formula & symmetry & case & functional & result \\
\hline
Mo$_6$Ta$_2$Ti & P-31m & Mn on the Mo site, substituted fraction x = 1/18 & r2SCAN & substitution energy 0.86 eV \\
Ir$_4$Sn$_3$Sr$_2$Zn & P-4m2 & neutral vacancy on the Sr sublattice, calculated in a cell of 30 atoms & HSE06 & electronic density of states near the Fermi level (within about 0.4 eV) 0.316 states/eV per atom \\
Ge$_4$Ti$_3$Zr$_2$ & P2$_1$/c & (010) face, t$_{film}$ = 10.3 Å & HSEsol & calculated bandgap 0.00 eV \\
NbWMo2Si8 & I4/mmm & neutral Si vacancy (next to 4 Mo, 5 Si and 1 W), 24-atom cell & r2SCAN & mean outward relaxation of the nearest neighbours around the defect 0.000 angstrom; largest atomic shift in the host crystal 0.120 angstrom \\
Ca2AgIn & Fm-3m & neutral In-on-Ag antisite, 32-atom cell & PBEsol & electronic density of states near the Fermi level (within about 0.4 eV) 0.600 states/eV per atom \\
Al$_3$CoNi$_2$Ru$_2$ & R3m & neutral Co antisite on the Ru site (8-fold site), calculated in a cell of 32 atoms & r2SCAN & electronic density of states near the Fermi level (within about 0.4 eV) 0.530 states/eV per atom; spin polarisation near the Fermi level -38.12 %; M$_{tot}$ per cell 12.24 μB; maximum atom-resolved spin moment 2.173 μB \\
Ag$_2$GeTe$_3$ & Cmc2$_1$ & (010) face, t$_{film}$ = 7.6 Å & PBEsol+D3(BJ) & calculated minimum direct band gap 0.720 eV \\
brannerite O$_6$Ti$_2$U & - & (110) face, t$_{film}$ = 3.4 Å & r2SCAN & maximum atom-resolved spin moment 1.642 μB \\